Calculated properties

At the DD-RSH-CAM level, the point defect As_O in cubic dysprosium(III) oxide shows a r_min(As–Dy), charge state q = -1 of 2.54 Å and an As dopant offset from the lattice site at q = -1 of 0.73 Å.